Simulation summary

Compound  Space group  Method  CIE L*  Color coordinate a*  b* (CIELAB color)  Chroma C*
Sr2PdAg3Ga4  P-4m2, No. 115  r2SCAN  89  -2  7  7
HfTi4Os  C2/m, No. 12  r2SCAN  78  0.00  -1  1
Zr2PI2  P-3m1, No. 164  r2SCAN+rVV10  57  10  -8  12
Co4InGe6  I-42m, No. 121  r2SCAN  75  0.00  -1  1
Mg15Cu  P-6m2, No. 187  r2SCAN  96  0.00  1  1
Hf2SbTe2  P21/m  r2SCAN+rVV10  69  -1  3  3
ScNb3Sn2C2  P3m1, No. 156  r2SCAN  75  2  2  3
Co4Ni4Ir  I4/mmm, No. 139  r2SCAN  85  1  1  1
Ir3PdGe4  Pm, No. 6  r2SCAN  73  1  -1  1
CaLaPt4In2  P-6m2, No. 187  r2SCAN  76  2  2  3
Y4Pd3Ag  Pmm2, No. 25  r2SCAN  77  -1  9  9
BaLaCuSi3  Fmmm, No. 69  r2SCAN  71  2  -1  3
Sr4Ca4Mg  I4/mmm, No. 139  r2SCAN  89  -4  12  13
Sr3Zn3Al2  Cmcm  r2SCAN  80  1  3  3
MgNiRh4In2  P4/mmm, No. 123  r2SCAN  81  0.00  2  2
BiPtSe  P213  r2SCAN  76  -1  2  2